Computed values

face-centered cubic Co, substitutional Cu impurity, 1 in 27 by PET-OMat-S (machine-learned potential) => substitutional energy 0.3 eV
AlInSc2N4 (R-3m) by DFT (LDA) => calculated maximum bandgap in the neighbourhood of the Fermi energy 1.273 eV, calculated HOMO-LUMO energy gap ΔEHL 1.273 eV
Hg (P6/mmm), Mg substituting for Hg (11-fold site), 1 in 27 by DFT-PBE => DOS within ~0.4 eV of EF 0.273 states/eV per atom
Pt2Nb (Immm), (001) surface plane, 4.2 Å film by MACE-MPA-0 (machine-learned potential) => γ_surf 1.9 J m-2